Simulation summary

manganese palladium arsenide (MnPdAs) [P-62m]; DFT (r2SCAN); n(Mn 3d) per atom summed over filled states 5.5; EF-referenced center of mass of the occupied Mn 3d partial DOS -3.66 eV; n(Pd 4d) per atom summed over filled states 9.2; EF-referenced center of mass of the occupied Pd 4d partial DOS -3.75 eV; n(As 4s) per atom summed over filled states 1.7; EF-referenced center of mass of the occupied As 4s partial DOS -12.08 eV
Rb4BaSi3O9 [Ama2]; DFT (r2SCAN); n(O 2p) per atom summed over filled states 5.3; barycentre of the filled part of the O 2p band referenced to the valence band edge Ev -1.96 eV